DFT results

A neutral vacant yttrium site in rhombohedral YScAsSe (space group #160) (supercell of 52 atoms) was studied in r2SCAN, where its mean outward shift of the defect site's first shell of neighbours equals 0.047 Å and its largest shift of a host atom equals 0.150 Å.
Within r2SCAN, a neutral vacant cadmium site (site 4 of 6) in trigonal Cd6STe5 (space group #156) (supercell of 36 atoms) is found to have a mean outward shift of the defect site's first shell of neighbours of -0.250 Å and a largest shift of a host atom of 0.265 Å.
Within r2SCAN, a neutral vacant selenium site (5-fold site) in cubic Ca6ZrSe8 (space group #225) (supercell of 30 atoms) is found to have a mean outward shift of the defect site's first shell of neighbours of 0.102 Å and a largest shift of a host atom of 0.196 Å.
A neutral Te vacancy (site 2 of 2) in Cd3S2Te (space group Cm) (36-atom cell) was studied in HSE06, where its mean outward shift of the defect site's first shell of neighbours equals -0.110 Å and its largest shift of a host atom equals 0.783 Å.
Within r2SCAN, a neutral C vacancy in MgY3C (space group Pm-3m) (40-atom cell) is found to have a mean outward shift of the defect site's first shell of neighbours of 0.101 Å and a largest shift of a host atom of 0.101 Å.
A neutral magnesium-on-selenium antisite (5-fold site) in rhombohedral Ba3MgLa3Se8 (space group #166) (supercell of 30 atoms) was studied in r2SCAN, where its mean outward shift of the defect site's first shell of neighbours equals 0.254 Å and its largest shift of a host atom equals 0.821 Å.
A neutral vacant germanium site in tetragonal SnGeSi (space group #119) (supercell of 30 atoms) was studied in r2SCAN, where its mean outward shift of the defect site's first shell of neighbours equals -0.482 Å and its largest shift of a host atom equals 1.892 Å.
Within r2SCAN, a neutral vacant gallium site in tetragonal Sc3RhGa2 (space group #123) (supercell of 24 atoms) (remark: doubtful: the result may have an error that comes from the set-up or the analysis) is found to have a mean outward shift of the defect site's first shell of neighbours of -0.030 Å.